First-principles data

Q: What does GGA-PBEsol give for C3 Ge1 O16 Si4 (C2, monoclinic) (remark: doubtful: it includes the strain energy of another functional's geometry)?
A: The energy of mixing from GeSiO4 and CSiO4 in the C2221 structure is 16.33 meV/atom.